DFT results

Task: estimate the r²SCAN result for the (01-12) rhombohedral lanthanum sesquioxide surface (R-3c).
Answer: surface energy 0.78 J/m²

Q: What does GGA-PBEsol give for the (010) facet of orthorhombic La2Fe3CoGe4 (lanthanum iron cobalt germanide) (C222) (no spin)?
A: The surface energy is 1.41 J/m².

Q: What does r²SCAN give for the (110) chalcopyrite lithium indium ditelluride surface?
A: The surface energy is 0.34 J/m².

Q: What does r²SCAN+rVV10 give for the (001) tetragonal Sr2PbTeSe2 surface (I4/mmm)?
A: The surface energy is 0.40 J/m².

Task: estimate the r²SCAN result for the (10-12) surface of Ti2Cr2GaC3 (P63/mmc).
Answer: surface energy 2.15 J/m²

Task: estimate the GGA-PBEsol result for the (01-11) trigonal Nb33B6N14 surface (P321).
Answer: surface energy 3.04 J/m²

Q: What does r²SCAN give for the (02-21) surface of Sc2Mn3Ni (R-3m)?
A: The surface energy is 1.72 J/m².

Task: estimate the r²SCAN result for the (111) facet of monoclinic BiTaO5 (bismuth tantalum oxide) (Cc) (remark: may be polar).
Answer: surface energy 0.84 J/m²

Task: estimate the r²SCAN result for the (101) surface of AgCu2AsS4 (I-42m).
Answer: surface energy 0.37 J/m²

Q: What does r²SCAN give for the (11-21) facet of hexagonal Nb3Mn3AlSi2 (niobium manganese aluminum silicide) (P-62m)?
A: The surface energy is 2.03 J/m².

Task: estimate the r²SCAN result for the (103) tetragonal Zn2SnGeP4 surface (I-4).
Answer: surface energy 0.94 J/m²

Q: What does r²SCAN+rVV10 give for the (100) chalcopyrite zinc tin diarsenide surface (I-42d)?
A: The surface energy is 0.84 J/m².